Simulation summary

Measurements on Ba2Ti3O8 (phase not stated) find a density of 5.91 g/cm³. Ba2Ti3O8 (P4bm) was studied in r²SCAN, where its ρ equals 4.21 g/cc, its energy above the lowest-energy combination of other phases equals 88 meV per atom and its atomisation energy per atom equals 6.46 eV atom⁻¹.